Calculated properties

Q: What does r2SCAN meta-GGA give for intermetallic Ta2Ti5WMo4 (I4/mmm)?
A: The compression modulus is 186 GPa.

Task: estimate the DFT-LDA result for a (11-20) slab of Ba2NH (P-3m1) (7.7 Å thick).
Answer: CBM depth below vacuum 1.1 eV

Task: estimate the TASK result for Ta4Pt4AlIn3 (P-43m).
Answer: reciprocal of the direction-averaged inverse hole effective mass 0.262 m0

Task: estimate the r2SCAN meta-GGA result for Cd substituting for In in Ca3Pt8In (R3m) (1 in 4).
Answer: unit-cell parameter a 5.387 Å, lattice parameter c 26.40 Å, avg. dopant–NN distance (16 neighbors) 3.174 Å and change in cell volume per atom -0.106 %

Q: What does optB88-vdW give for intermetallic Ni4AuIn (F-43m) (remark: not the ground state; doubtful)?
A: The DOS within ~0.4 eV of EF is 1.054 states/eV per atom.

Q: What does r2SCAN meta-GGA give for a (11-20) slab of anti-CdCl2-type Cs2O (6.2 Å thick)?
A: The average nearest-neighbor distance is 2.659 Å, the slab thickness d between the centres of the outermost atoms is 4.408 Å and the smallest interatomic separation is 2.578 Å.

Q: What does DFT-LDA give for a (100) slab of AgCd2AlS4 (silver cadmium aluminum sulfide) (I-42m) (8.6 Å thick)?
A: The CBM depth below vacuum is 5.0 eV.

Q: What does GGA-PBEsol give for RuSbS (P21)?
A: The mean atomic volume is 18 Å3/atom.

Task: estimate the r2SCAN-L result for rhenium on the ruthenium site in Ba3Ru2NiO9 (barium ruthenium nickel oxide) (P-3m1) (substitution level 1/4) (remark: not the ground state; doubtful: it includes the strain energy of another functional's geometry).
Answer: substitution energy -2.2 eV

Q: What does PET-OMat-S (machine-learned potential) give for indium on the gallium site in intermetallic Mn2ZnGa (P4/mmm) (substitution level 1/8)?
A: The substitution energy is 0.9 eV.

Task: estimate the r2SCAN meta-GGA result for Se substituting for I in Cu2HgBr3I (P1) (1 in 5).
Answer: unit-cell parameter a 5.977 Å, lattice parameter b 5.913 Å, lattice parameter c 6.972 Å, avg. dopant–NN distance (3 neighbors) 2.369 Å and change in cell volume per atom -1.771 %

Task: estimate the OFR2 result for bismuth on the selenium site (4-fold site) in CuBSe2 (C2/m) (substitution level 1/16) (remark: doubtful: it includes the strain energy of another functional's geometry).
Answer: substitution energy 1.9 eV

Task: estimate the r2SCAN meta-GGA result for a (10-10) slab of ReB2-type RuB2 (5.0 Å thick).
Answer: surface energy 2.4 J m⁻²

Q: What does HISS give for a (100) slab of intermetallic CaNi2In2 (I4/mmm) (8.6 Å thick) (remark: doubtful: it includes the strain energy of another functional's geometry)?
A: The surface energy is 1.0 J m⁻².

Task: estimate the r2SCAN+rVV10 result for SnTe3 (tin telluride) (P4/mmm).
Answer: DOS within ~0.2 eV of EF 0.466 states/eV per atom

Task: estimate the GGA-PBEsol result for a (100) slab of intermetallic BaIn3Bi (I4mm) (9.8 Å thick) (remark: doubtful: the cells may differ in a second way, such as a distortion that only some of them made, so their differences needn't come from the stated change).
Answer: DOS within ~0.2 eV of EF 0.452 states/eV per atom

Q: What does rMS-RPBEl give for Mg substituting for Al in A15 Mo3Al (Pm-3n) (1 in 8) (remark: doubtful: it includes the strain energy of another functional's geometry)?
A: The substitution energy is 2.0 eV.

Task: estimate the HSE06 hybrid DFT result for a (100) slab of La3FeC3 (lanthanum iron carbide) (Cmcm) (8.6 Å thick).
Answer: computed band-gap energy 0.0 eV

Task: estimate the PET-OMat-S (machine-learned potential) result for Co4Ru4Si3Ge (Pm).
Answer: mean atomic volume 12 Å3/atom

Q: What does r2SCAN meta-GGA give for lithium on the zinc site in pyrite-type ZnO2 (substitution level 1/16)?
A: The substitution energy is -0.3 eV.

Q: What does HSE06 hybrid DFT give for a neutral missing tin atom in Sn2PbS2Se (P21) (relative to the pure elements, supercell of 24 atoms) (remark: doubtful: it includes the strain energy of another functional's geometry)?
A: The E_form is 0.4 eV.

Task: estimate the HSE06 hybrid DFT result for Cl substituting for S in Na2HSI (P21/m) (1 in 8).
Answer: unit-cell parameter a 7.227 Å, lattice parameter b 4.519 Å, lattice parameter c 7.833 Å, avg. dopant–NN distance 2.818 Å and change in cell volume per atom 0.032 %

Task: estimate the GGA-PBEsol result for a (100) slab of intermetallic Co3Ag2Cu2 (I4mm) (6.6 Å thick).
Answer: surface energy 1.8 J m⁻²

Q: What does SevenNet-l3i5+D3(BJ) (machine-learned potential) give for CdMgZn4Te6 (Cm)?
A: The compression modulus is 46 GPa.